{"compound": "carbon-depositing step CCHCHCCCHC* → CHCHCCCHC* + C* on the (211) face of iridium", "method": "rev-vdW-DF2", "remark": "this method missed its lab check", "activation energy from the adsorbed reactant [eV]": 1.11}
{"compound": "SiCl4 adsorbed on hydroxylated m-HfO2(-111), 2.3 terminal + 2.3 bridging OH nm⁻²", "system": "coverage 0.76 per nm², reacted: split into SiCl3 (on Hf and O) and Cl (on Hf), 1 Si-Cl bond opened", "method": "rev-vdW-DF2//r2SCAN+rVV10", "remark": "not checked against measurements; other products may be lower", "energy of reactive adsorption from the gas phase, negative for exothermic adsorption [eV]": -2.24}
{"compound": "amorphous 2:1:2 indium-gallium-zinc oxide", "system": "In atom (bonded to 6 O; 3.55 Å from the defect) at an O vacancy (charge 0; the missing O was bonded to 2 In and 2 Zn; nearest metals Zn at 1.8 Å, In at 1.9 Å, Zn at 2.2 Å, In at 2.5 Å and In at 2.9 Å)", "method": "r2SCAN meta-GGA", "remark": "such values missed their lab check, which had only other elements; a learned potential made the glass; it may ionize in a larger cell", "¹¹⁵In NQCC (C_Q) [MHz]": 139, "quadrupole asymmetry parameter η": 0.79}
{"compound": "monoclinic (P21/c) ZrO2 with Sc on 6.25% of the cation sites and F on 3.12% of the anion sites", "system": "stress-free, one quasi-random Zr30Sc2O62F2 cell", "method": "r2SCAN+rVV10", "remark": "not checked against measurements", "direction-averaged optical permittivity": 4.80}
{"compound": "free-standing Hf0.5Zr0.5O2 slab (parent phase: monoclinic P21/c, orientation: (001), cation layers: 8)", "system": "clean slab, Hf planes alternating with Zr planes, in-plane lattice optimized, areas referred to the as-cut slab", "method": "one-shot HSE06 on r2SCAN+rVV10 orbitals and geometries", "remark": "not checked against measurements; the k-mesh can miss a band edge", "ionization energy (IE) on the side with the higher vacuum energy [eV]": 8.44, "E_vac − E_VBM at the surface with the lower E_vac [eV]": 8.26, "electron affinity χ on the side with the higher vacuum level [eV]": 3.15, "electron affinity χ at the face with the lower vacuum level [eV]": 2.97, "calculated energy gap (counting any surface states) [eV]": 5.29}
{"compound": "polar orthorhombic (Pca21) HfO2 with Y on 6.25% of the cation sites and Nb on 6.25% of the cation sites", "system": "(001) film at +2% biaxial strain, one quasi-random Hf28Y2Nb2O64 cell", "method": "DFT (PBEsol)", "remark": "not checked against measurements", "orientationally averaged static dielectric constant, clamped cell": 26.4, "out-of-plane static relative permittivity of the film, strain-clamped": 26.0, "direction-averaged optical permittivity": 5.21, "low-frequency dielectric constant along [100], the long axis, at constant strain": 22.2, "ε22^S (static)": 30.9, "static dielectric constant along the polar c axis at fixed strain": 26.0}
{"compound": "Ge", "system": "pair made of a germanium vacancy and a fluorine interstitial defect, at the measured lattice, charge -2, spin 1/2, about C1 symmetry, nucleus: Ge with 4 Ge at 2.45 to 2.46 Å, 2.46 Å from the atom with the most spin", "method": "PBEsol on HSE06 geometries", "remark": "probably depends on the cell's size; sensitive to the k-mesh", "N↑ − N↓ in the atom's Voronoi cell [electrons]": 0.033}
{"compound": "Co(acac)2 adsorbed on Al/Co-terminated CoAl(110) precovered with 5.0 CH3 per nm²", "system": "1.6 nm² cell, acac: acetylacetonate", "method": "RPBE//rev-vdW-DF2", "remark": "the same calculation in rev-vdW-DF2 missed its lab check on clean surfaces; it binds differently on the clean surface", "ΔΔE_ads vs. clean surface (positive = weaker binding) [eV]": -0.21}
{"compound": "pair of neutral Br and Ta atoms in vacuum", "system": "lowest-energy state found, separate α and β spatial orbitals", "method": "scalar-relativistic Hartree-Fock", "remark": "unlike r2SCAN's", "net number of unpaired spins at a separation of 0.35 Å": 2, "net number of unpaired spins at a separation of 0.5 Å": 2, "net number of unpaired spins at a separation of 1.2 Å": 6, "net number of unpaired spins at a separation of 1.3 Å": 2, "net number of unpaired spins at a separation of 1.4 Å": 2, "net number of unpaired spins at a separation of 1.5 Å": 2}
{"compound": "gaseous ZrCl3(OAc)", "system": "name: (acetato)trichlorozirconium", "method": "binary-encounter-Bethe (BEB) theory on Hartree-Fock orbitals with an ωB97M-V threshold", "remark": "not checked against measurements; Hartree-Fock's electronic state may differ from DFT's", "total electron-impact ionization cross section at 12 eV [Å²]": 0.0747, "total electron-impact ionization cross section at 15 eV [Å²]": 1.42, "total electron-impact ionization cross section at 20 eV [Å²]": 5.48, "total electron-impact ionization cross section at 30 eV [Å²]": 11.5, "total electron-impact ionization cross section at 50 eV [Å²]": 16.9, "total electron-impact ionization cross section at 70 eV [Å²]": 18.3}
{"compound": "gas-phase ion-pair formation e⁻ + AuCl(PMe3) → Au(PMe3)⁺ + Cl⁻ + e⁻", "method": "ωB97M-V//ωB97X-D3(BJ)", "remark": "not checked against measurements", "reaction threshold energy from thermochemistry at 0 K [eV]": 6.66}
{"compound": "one F atom replacing one O atom in amorphous In-Ga oxide (In:Ga atomic ratio 1:5)", "system": "site: O, original coordination: 3 Ga (1.84, 1.90, 1.98 Å), Fermi level: CBM, reference states: ½F2 and ½O2", "method": "HSE06 hybrid DFT", "remark": "a learned potential made the glass; not checked against measurements; one site in one model; in a larger cell the conduction band may take its electrons", "E_f (q = -1) [eV]": 1.24}
{"compound": "Ag on Pd's site beside a vacancy of Se in free-standing monolayer PdSe2 (pentagonal)", "method": "r2SCAN+rVV10", "remark": "not checked against measurements", "complex binding energy for neutral defects (positive if bound) [eV]": 0.63}
{"compound": "α-quartz SiO2", "space_group": "P3221", "system": "interstitial H next to interstitial O, charge 0, spin 1/2, about C1 symmetry, nucleus: Si with 4 O at 1.60 to 1.61 Å, 2.9 Å from the atom with the most spin", "method": "HSE06 hybrid DFT", "N↑ − N↓ in the atom's Voronoi cell [electrons]": -0.001, "atomic p spin population ρp (PAW sphere) [electrons]": -0.001}
{"compound": "substitutional Mo at the Ir site 0.6 Å below the Si-terminated IrSi(011) surface", "system": "c > a > b cell setting", "method": "rev-vdW-DF2", "height of the molybdenum atom over the uppermost atoms of the pristine surface [Å]": -0.22, "shift of Mo from its lattice site [Å]": 0.39, "shortest Mo–Si distance [Å]": 2.41, "shortest Mo–Ir distance [Å]": 2.61, "Bader charge on Mo [e]": 0.38, "maximum atomic displacement d_max in the host [Å]": 0.29}
{"compound": "an isolated pair of neutral O and Hf atoms", "system": "lowest electronic state found, relative to the separate atoms", "method": "scalar-relativistic r2SCAN", "remark": "not checked against measurements", "energy relative to the separated atoms at R = 0.2 Å [eV]": 9077.0, "energy relative to the separated atoms at R = 0.25 Å [eV]": 5535.7, "energy relative to the separated atoms at R = 0.3 Å [eV]": 3591.7, "energy relative to the separated atoms at R = 0.35 Å [eV]": 2399.1, "energy relative to the separated atoms at R = 0.4 Å [eV]": 1646.6, "energy relative to the separated atoms at R = 0.45 Å [eV]": 1163.5}
{"compound": "zinc-blende AlAs", "space_group": "F-43m", "system": "interstitial Au", "method": "r2SCAN meta-GGA", "remark": "a lower state may be missing", "number of unpaired electrons in the +1 charge state": 0.0, "number of unpaired electrons in the 0 charge state": 1, "number of unpaired electrons in the -1 charge state": 0.0}
{"compound": "GaN", "space_group": "P63mc", "system": "B4 structure, fully relaxed (pure) shear in the (10-10)[-12-10] system", "method": "RPBE", "shear stress (true) at 21% applied shear strain [GPa]": 17.0, "shear stress (true) at 24.5% applied shear strain [GPa]": 18.1, "shear stress (true) at 28% applied shear strain [GPa]": 18.6, "shear stress (true) at 31.5% applied shear strain [GPa]": 18.4, "shear stress (true) at 35% applied shear strain [GPa]": 17.1}
{"compound": "surface pair a-Si3N4 (NH2 at 4.3 nm⁻², NH at 4.3 nm⁻²) versus a-SiO2 (OH at 4.1 nm⁻²)", "system": "initial uptake of trichloro(cyclopentadienyl)hafnium with no inhibitor, precursor pressure at the surface 10 Pa", "method": "transition-state theory on rev-vdW-DF2//r2SCAN+rVV10 (no better than guessing on published processes)", "remark": "this method missed its lab check on sticking probabilities; first steps on ideal surfaces, not a film's selectivity; one patch of a glass that a learned potential made; the slab has a lower form; this approach missed its lab check on selectivity; uptake on SiO2 may be too low", "log10 of the uptake selectivity for Si3N4 over SiO2 (ratio of rates) at 150 °C": 0.2, "log10 of the uptake selectivity for Si3N4 over SiO2 (ratio of rates) at 250 °C": 0.0, "log10 of the uptake selectivity for Si3N4 over SiO2 (ratio of rates) at 350 °C": -0.2}
{"compound": "4H-SiC", "space_group": "P63mc", "system": "Ge on Si's site, 4H polytype, hexagonal (h) Si site, neutral, averaged over directions", "method": "PBEsol (partly with r2SCAN force constants) + T-matrix and Boltzmann transport", "remark": "the same calculation in r2SCAN missed its lab check", "lattice thermal conductivity (LTC) with 1 × 10^17 defects/cm^3 at T = 300 K [W/(m K)]": 424, "lattice thermal conductivity κL (300 K, 1e18 defects/cm³) [W/(m K)]": 415, "lattice thermal conductivity at 300 K for a defect concentration of 1 × 10¹⁹ cm⁻³ [W/(m K)]": 355, "phonon thermal conductivity at 300 K and a defect density of 1 × 10²⁰ cm⁻³ [W/(m K)]": 213, "lattice thermal conductivity κL (300 K, 1e21 defects/cm³) [W/(m K)]": 93.3}
{"compound": "dissociation of an isolated CrCl4 molecule into CrCl3 and Cl⁻ upon capture of a free electron", "method": "r2SCAN-D4//ωB97X-D3(BJ)", "remark": "not checked against measurements", "reaction threshold energy from thermochemistry at 0 K [eV]": -0.59}
{"compound": "amorphous phase of InGaZnO4 (3 K/ps quench)", "system": "Zn atom (bonded to 5 O at 1.92 to 2.38 Å), quenched, defect-free, sample ID 3", "method": "r2SCAN with semicore states", "remark": "such values missed their lab check; a learned potential made the glass", "⁶⁷Zn NQCC (C_Q) [MHz]": -22.3}
{"compound": "F_1 on Al(111)", "method": "DFT (PBEsol)", "remark": "not checked against measurements", "Eb of the adatom relative to the free atom (negative = bound) [eV]": -5.425}
{"compound": "SiH3Cl adsorbed on bare anatase TiO2(101)", "system": "coverage 0.86 per nm², intact", "method": "r2SCAN+rVV10", "remark": "not checked against measurements; at best metastable, as a reacted form is lower in r2SCAN+rVV10", "adsorption energy E_ads (negative = exothermic) [eV]": -0.57}
{"compound": "H loss from adsorbed cyclo[CCCHCHCH] to give adsorbed cyclo[CCCCHCH] and adsorbed H on Sc/Si-terminated ScSi(010) (axes ordered c < a < b)", "method": "rev-vdW-DF2", "remark": "this method missed its lab check; the barrier may be too low, as DFT didn't follow the whole path", "activation energy from the adsorbed reactant [eV]": 1.38}
{"compound": "aqueous conversion of [Cu(C3H4N2)(OH)(H2O)3]⁺ (square pyramidal, doublet, ligand bound by 1 ring N, protonated at ring N) to [Cu(C3H4N2)(OH)(H2O)2]⁺ (square planar, doublet, ligand bound by 1 ring N, protonated at ring N)", "system": "balanced by liquid water; ligand, in any protonation state: imidazole", "method": "PBE0-D3(BJ)/SMD//B3LYP-D4 with no outer waters", "remark": "not checked against measurements", "standard ΔG at 25 °C [kJ mol⁻¹]": -0.9}
{"compound": "InGaZnO4:Ta (R3m) at a doping concentration of 7.7×10²⁰ cm⁻³ (6.25% of Ga replaced)", "system": "crystal with separate Ga and Zn layers, neutral dopants in a periodic supercell, undoped r2SCAN lattice parameters, without SOC", "method": "r2SCAN meta-GGA", "remark": "not checked against measurements", "number of free electrons donated by each dopant atom": 2}
{"compound": "fluorinated β-Ga2O3 (010) surface with an F coverage of 11.6 nm⁻²", "system": "ligand transfer F* + NbCl5 → Cl* + NbFCl4, which hands Cl to a top Ga atom (originally bonded to 3 F and 2 O), 1.37 nm² supercell", "method": "transition-state theory on ωB97M-V//r2SCAN+rVV10", "remark": "r2SCAN+rVV10 missed its lab check on barriers; a higher saddle may lie on the way; a lower path may exist; the products lie above the transition state; the surface is metastable, as it has a lower form", "common logarithm of the elementary-step rate constant in s⁻¹ at 150 °C, referenced to the adsorbed state": 6.7, "common logarithm of the elementary-step rate constant in s⁻¹ at 250 °C, referenced to the adsorbed state": 7.7, "common logarithm of the elementary-step rate constant in s⁻¹ at 350 °C, referenced to the adsorbed state": 8.5}
{"compound": "tungstenite (WS2)", "space_group": "P63/mmc", "system": "potassium replacing tungsten", "method": "DD-RSH-CAM", "remark": "not converged with the cell's size; a lower state may be missing", "(2-/-) thermodynamic transition level above the valence band edge [eV]": 0.82, "(2-/-) thermodynamic transition level below the conduction band edge [eV]": 0.80}
{"compound": "rutile SnO2", "space_group": "P42/mnm", "system": "vanadium replacing tin, q = +1, defect density 1×10²⁰ cm⁻³, without phonon-carrier scattering, orientational average", "method": "r2SCAN + T-matrix and Boltzmann transport", "remark": "this method missed its lab check on dopants that give free carriers; the defect's scattering is probably a little low; the change in the bonds probably reaches beyond the atoms calculated", "κ_lat at 300 K with the defect modeled as a pure force-constant perturbation [W/(m K)]": 36.0}
{"compound": "gas-phase dissociative ionization e⁻ + GeMe2(CF3) → GeMe(CF3)⁺ + CH3 + 2 e⁻", "method": "B2GP-PLYP-D3(BJ)//ωB97X-D3(BJ)", "remark": "not checked against measurements", "reaction threshold energy from thermochemistry at 0 K [eV]": 10.90}
{"compound": "GaAs", "system": "tungsten interstitial defect", "method": "DD-RSH-CAM", "remark": "a lower state may be missing; this method missed its lab check on levels", "ZPL (h⁺ capture at q = 0) [eV]": 0.91, "relaxation energy for hole capture in charge state 0 [eV]": 0.18, "average vibrational quantum for hole capture by a center of charge 0 [meV]": 24, "lower bound on the electron–phonon coupling strength (Huang–Rhys S) for hole capture at defect charge 0": 7.5, "ΔEb (classical, nonradiative hole capture, q = 0) [eV]": 0.76, "PL band maximum ħω_max for radiative capture of a VBM hole in charge state 0 [eV]": 0.73}